Calculations on a neutral magnesium antisite on the silver site (Mg(Ag)) in rhombohedral BaMgAgGa (R3m, rhombohedral) (supercell size: 32 atoms, reference: pure elements) with r2SCAN+D3(BJ) (remark: doubtful: it includes the strain energy of another functional's geometry) yield an energy of formation of 0.47 eV.
Calculations on a (11-20)-oriented surface of rhombohedral Ba2Pd6CuP (R-3m, rhombohedral) (slab thickness = 13.6 Å) with PBEsol yield a surface energy per unit area of 1.07 J m⁻².
Calculations on Pu2O2ICl (P4mm) with HSE06 (remark: doubtful) yield a computed VBM–CBM gap of 1.59 eV.
With HSE06, we obtain for the (010) surface of Ta5Sn (Cmmm) (6.8 Å film) a work function of 5.10 eV.
With BEEF-vdW, we obtain for a neutral carbon antisite on the cobalt site (C(Co)) in tetragonal LaCoC (P4_2/mmc, tetragonal) (supercell size: 24 atoms, reference: pure elements) (remark: doubtful: it includes the strain energy of another functional's geometry) an energy of formation of 0.76 eV.
With EAM (force field), we obtain for FeCo2Pt3Ni2 (P4mm) (remark: doubtful: it relaxed to a cell whose proportions differ from the given one's by over 8%) a V/N of 12.1 A^3/atom.
Calculations on a (100)-oriented surface of tetragonal Nb2Rh (I4/mcm, tetragonal) (slab thickness = 9.3 Å) with HSE06 (remark: doubtful: it includes the strain energy of another functional's geometry) yield a surface energy per unit area of 2.60 J m⁻².
Calculations on a neutral platinum antisite on the hafnium site (Pt(Hf)) (next to 6 S) in trigonal Hf2PtS4Se2 (P3m1, trigonal) (supercell size: 36 atoms, reference: pure elements) with optB88-vdW (remark: doubtful: it includes the strain energy of another functional's geometry) yield an energy of formation of 4.77 eV.
With PBEsol+DMFT, we obtain for a neutral iron antisite on the manganese site (Fe(Mn)) in cubic Ti2MnFe (Fm-3m, cubic) (supercell size: 32 atoms) a largest local d moment surviving at long times in the paramagnet of 0.392 Bohr magnetons and a largest unscreened (instantaneous) d-shell local moment of 1.899 Bohr magnetons.
Calculations on a (10-10)-oriented surface of hexagonal Y3RhAl3Sn2 (P-62m, hexagonal) (slab thickness = 6.2 Å) with r2SCAN yield a DOS near EF (about ±0.2 eV) of 0.673 states/eV per atom.
Calculations on a neutral Fe vacancy (site 2 of 3) in Hf6Fe5Ni (Immm) (24-atom cell) with HSE06 yield a DOS near EF (about ±0.4 eV) of 0.386 states/eV per atom.
With LDA, we obtain for a (10-10)-oriented surface of hexagonal Zr6CuAs2 (P-62m, hexagonal) (slab thickness = 12.8 Å) (remark: doubtful: it includes the strain energy of another functional's geometry) a surface energy per unit area of 1.86 J m⁻².